Calculated properties

With r²SCAN+rVV10, we obtain for amorphous Al0.5Hf0.5O0.7N0.7 (remark: a learned potential made the glass) a mean Born effective charge of aluminum of 2.77 e, a mean Born effective charge of hafnium of 4.55 e, a mean Born effective charge of nitrogen of -2.86 e and a mean Born effective charge of oxygen of -2.40 e.

With r²SCAN+rVV10, we obtain for amorphous Zn49In35Ga16 oxide (remark: a learned potential made the glass) a density of 6.10 g/cc.

With HSE06, we obtain for a Co_{Ge} center in amorphous Ge33.33O66.67 (avg. over sites) (remark: this method failed its lab check; a learned potential made the glass) a (1+/0) level relative to the valence band maximum of 0.70 eV, a (1+/0) level's depth below the conduction band minimum of 4.53 eV, a (0/1−) level relative to the valence band maximum of 2.50 eV, a (0/1−) level's depth below the conduction band minimum of 2.72 eV, a (1−/2−) level relative to the valence band maximum of 4.66 eV and a (1−/2−) level's depth below the conduction band minimum of 0.56 eV.

Calculations on interstitial C in amorphous AlN with HSE06 (remark: this method missed its lab check in oxides; a learned potential made the glass) yield a site-to-site standard deviation of the vertical transition level (+3 → +2) relative to the valence band maximum of 0.66 eV, a site-to-site standard deviation of the vertical transition level (+2 → +1) relative to the valence band maximum of 0.43 eV, a site-to-site standard deviation of the vertical transition level (+1 → +2) relative to the valence band maximum of 0.41 eV, a site-to-site standard deviation of the vertical transition level (+1 → 0) relative to the valence band maximum of 0.29 eV, a site-to-site standard deviation of the vertical transition level (0 → +1) relative to the valence band maximum of 0.43 eV and a site-to-site standard deviation of the vertical transition level (-1 → 0) relative to the valence band maximum of 0.23 eV.

With r²SCAN+rVV10, we obtain for amorphous 56.2In2O3·43.8HfO2 (remark: a learned potential made the glass) a mean Born effective charge of hafnium of 4.91 e, a mean Born effective charge of indium of 3.32 e and a mean Born effective charge of oxygen of -2.30 e.

With r²SCAN+rVV10, we obtain for amorphous Si0.95Al0.05O0.208N1.178 (remark: a learned potential made the glass) a density of 2.96 g/cc.

With r²SCAN+rVV10, we obtain for amorphous 71HfO2·19.7MgO·9.3Al2O3 (remark: a learned potential made the glass) an optical dielectric constant of 3.96 and a static dielectric constant ε0 of 16.4.

Calculations on amorphous Ge11As6Sb12Te71 with r²SCAN with HSE06's shift (remark: a learned potential made the glass) yield a refractive index at 1550 nm of 4.959.

With r²SCAN+rVV10, we obtain for amorphous 76.5SiO2·16Al2O3·7.4Li2O (remark: a learned potential made the glass) an optical dielectric constant of 2.32 and a static dielectric constant ε0 of 5.34.

Calculations on amorphous Si0.66Zr0.19La0.15O1.065N0.573 with r²SCAN+rVV10 (remark: a learned potential made the glass; this method failed its lab check; its conductivities tend to be low) yield a thermal conductivity (Allen-Feldman, 100 K) of 0.367 W m-1 K-1, a thermal conductivity (Allen-Feldman, 150 K) of 0.526 W m-1 K-1, a thermal conductivity (Allen-Feldman, 200 K) of 0.643 W m-1 K-1, a thermal conductivity (Allen-Feldman, 250 K) of 0.730 W m-1 K-1, a thermal conductivity (Allen-Feldman, 400 K) of 0.884 W m-1 K-1 and a thermal conductivity (Allen-Feldman, 500 K) of 0.939 W m-1 K-1.

With r2SCAN, we obtain for a Si_{Zn} center in amorphous Zn20Sn20O60 (site average at EF = Ev, reservoirs: elemental Si and hcp Zn metal) (remark: the same calculation in HSE06 failed its lab check; a learned potential made the glass; only 3 of 6 sites gave a value) a formation energy for q = 0 of -2.13 eV.

Calculations on amorphous Si0.61Ca0.39O0.723N0.591 with r²SCAN+rVV10 (remark: a learned potential made the glass) yield an optical dielectric constant of 3.29 and a static dielectric constant ε0 of 10.2.

With r²SCAN+rVV10, we obtain for amorphous Sb40Te10S50 (remark: a learned potential made the glass) a harmonic specific heat at 500 K of 0.314 J g⁻¹ K⁻¹ and a harmonic specific heat at 600 K of 0.317 J g⁻¹ K⁻¹.

Calculations on amorphous Si71B21Ca8 oxide with r²SCAN+rVV10 (remark: a learned potential made the glass; the cells have voids) yield a harmonic specific heat at 100 K of 0.282 J g⁻¹ K⁻¹, a harmonic specific heat at 150 K of 0.430 J g⁻¹ K⁻¹, a harmonic specific heat at 200 K of 0.557 J g⁻¹ K⁻¹, a harmonic specific heat at 250 K of 0.664 J g⁻¹ K⁻¹, a harmonic specific heat at room temperature of 0.755 J g⁻¹ K⁻¹ and a harmonic specific heat at 400 K of 0.897 J g⁻¹ K⁻¹.

With r2SCAN, we obtain for a Mo_{Al} center in amorphous Al25Hf12.5O62.5 (average over sites, Fermi level at the valence band maximum, μ_Mo from bcc Mo and μ_Al from fcc Al) (remark: the same calculation in HSE06 failed its lab check; a learned potential made the glass) a formation energy for q = +3 of 0.11 eV, a formation energy for q = +2 of 1.08 eV, a formation energy for q = +1 of 2.87 eV, a formation energy for q = 0 of 5.51 eV and a formation energy for q = -1 of 8.94 eV.

With r2SCAN, we obtain for amorphous Ge40Te21Se18S21 (remark: a learned potential made the glass) a static dielectric constant ε0 of 16.220.

Calculations on amorphous (SnO2)0.817(In2O3)0.13(Ga2O3)0.053 with r²SCAN+rVV10 (remark: a learned potential made the glass) yield a harmonic specific heat at 500 K of 0.443 J g⁻¹ K⁻¹ and a harmonic specific heat at 600 K of 0.458 J g⁻¹ K⁻¹.

With HSE06, we obtain for an In_{Al} center in amorphous Zr18.18Al18.18O63.64 (avg. over sites) (remark: this method missed its lab check; a learned potential made the glass; only 3 of 6 sites gave a value) an E_vert(+1→0) referenced to the valence band maximum of 2.27 eV, a +1 → 0 charge transition level below the conduction band bottom, atoms fixed in the relaxed structure of charge state +1 of 3.21 eV, an E_vert(-1→-2) referenced to the valence band maximum of 5.14 eV and a -1 → -2 charge transition level below the conduction band bottom, atoms fixed in the relaxed structure of charge state -1 of 0.09 eV.

Calculations on amorphous Mo51W49 with r2SCAN (remark: a learned potential made the glass; some cells are partly ordered; this method failed its lab check) yield a κe + κL at 100 K of 2.63 W m-1 K-1, a κe + κL at 150 K of 3.77 W m-1 K-1, a κe + κL at 200 K of 4.86 W m-1 K-1, a κe + κL at 250 K of 5.94 W m-1 K-1, a κe + κL at 400 K of 9.20 W m-1 K-1 and a κe + κL at 500 K of 11.4 W m-1 K-1.

With r²SCAN+rVV10, we obtain for amorphous Ge38As28Se34 (remark: a learned potential made the glass) a density of 4.80 g/cc.

With r2SCAN, we obtain for amorphous 52.1Ta2O5·18.8Al2O3·29.1SiO2 (remark: a learned potential made the glass) a static dielectric constant ε0 of 11.740.

With r²SCAN+rVV10, we obtain for amorphous In16Ge25Sb11Se48 (remark: a learned potential made the glass; this method failed its lab check; its conductivities tend to be low) a diffuson thermal conductivity (Allen-Feldman) at room temperature of 0.197 W m-1 K-1 and a thermal diffusivity a (T = 300 K) of 0.136 mm²/s.

With r²SCAN+rVV10, we obtain for amorphous Si0.76Ba0.14Al0.1O1.408N0.268 (remark: a learned potential made the glass; this method failed its lab check; its conductivities tend to be low) a thermal conductivity (Allen-Feldman, 100 K) of 0.376 W m-1 K-1, a thermal conductivity (Allen-Feldman, 150 K) of 0.535 W m-1 K-1, a thermal conductivity (Allen-Feldman, 200 K) of 0.648 W m-1 K-1, a thermal conductivity (Allen-Feldman, 250 K) of 0.731 W m-1 K-1, a thermal conductivity (Allen-Feldman, 400 K) of 0.879 W m-1 K-1 and a thermal conductivity (Allen-Feldman, 500 K) of 0.932 W m-1 K-1.

Calculations on amorphous Zn62Ga38 oxide with r²SCAN+rVV10 (remark: a learned potential made the glass) yield a mean Born effective charge of gallium of 2.85 e, a mean Born effective charge of oxygen of -2.00 e and a mean Born effective charge of zinc of 2.09 e.

With r²SCAN+rVV10, we obtain for amorphous 54HfO2·46TiO2 (remark: a learned potential made the glass; this method failed its lab check; its conductivities tend to be low) a thermal conductivity (Allen-Feldman, 100 K) of 0.413 W m-1 K-1, a thermal conductivity (Allen-Feldman, 150 K) of 0.594 W m-1 K-1, a thermal conductivity (Allen-Feldman, 200 K) of 0.734 W m-1 K-1, a thermal conductivity (Allen-Feldman, 250 K) of 0.837 W m-1 K-1, a thermal conductivity (Allen-Feldman, 400 K) of 1.01 W m-1 K-1 and a thermal conductivity (Allen-Feldman, 500 K) of 1.06 W m-1 K-1.

With r²SCAN+rVV10, we obtain for amorphous Ge45Si18Se37 (remark: a learned potential made the glass) a density of 4.298 g/cc, a modulus of elasticity in tension of 43.401 GPa, a mean coordination number (MCN) of 3.240, an average bond length of 2.415 Å and a formation energy of -0.074 eV/atom.

With r²SCAN+rVV10, we obtain for amorphous Ge37Te30S19Se14 (remark: a learned potential made the glass) a density of 4.480 g/cc, a modulus of elasticity in tension of 20.881 GPa, a mean coordination number (MCN) of 2.730, an average bond length of 2.473 Å and a formation energy of -0.096 eV/atom.

Calculations on amorphous Zr75Ba25 oxide with r²SCAN+rVV10 (remark: a learned potential made the glass) yield a k_min(300 K) in the Cahill-Pohl model of 0.86 W m-1 K-1, a high-temperature limit of the Cahill-Pohl minimum thermal conductivity of 0.94 W m-1 K-1, a longitudinal acoustic (LA) sound velocity vLA of 4.89 km s⁻¹ and a vT of 2.63 km s⁻¹.

Calculations on amorphous 61.1Ta2O5·13Bi2O3·11.1La2O3·14.8ZrO2 with r²SCAN+rVV10 (remark: a learned potential made the glass; this method failed its lab check; its conductivities tend to be low) yield a thermal conductivity (Allen-Feldman, 600 K) of 0.787 W m-1 K-1.

With a learned potential, we obtain for amorphous Sr0.51Si0.39Sc0.1O0.844N0.397 a density of 3.848 g/cc, an atom density of 65.574 atoms/nm³ and a mean coordination number (CN) of cations of 5.471.

With r²SCAN+rVV10, we obtain for amorphous Y41Zr38Hf21 oxide (remark: a learned potential made the glass) a k_min(300 K) in the Cahill-Pohl model of 0.96 W m-1 K-1, a high-temperature limit of the Cahill-Pohl minimum thermal conductivity of 1.1 W m-1 K-1, a longitudinal acoustic (LA) sound velocity vLA of 5.35 km s⁻¹ and a vT of 2.76 km s⁻¹.

With HSE06, we obtain for a Ga_{Si} center in amorphous Si42.86N57.14 (at.%) (avg. over sites) (remark: this method failed its lab check in oxides; a learned potential made the glass; the carrier often lies away from the defect) a (1−/3−) level relative to the valence band maximum of 3.48 eV and a (1−/3−) level's depth below the conduction band minimum of 0.72 eV.